[BEEF-vdW] VRuTe3 (R-3) (remark: doubtful: the cell and its end members may not have kept one structure): energy of mixing from Ru2Te3 and V2Te3 in the R-3 structure = -8.672 meV/atom